Simulation summary

NbV3O8 in Pm, monoclinic; DFT (LDA) (remark: doubtful: it includes the strain energy of another functional's geometry); mixing energy relative to VO2 and NbO2 in the Pnma structure: -2.768 meV per atom
Nb3VO8 in Pm, monoclinic; DFT-PBEsol (remark: doubtful: the cell and its end members may not have kept one structure); mixing energy relative to VO2 and NbO2 in the Pnma structure: -25.21 meV per atom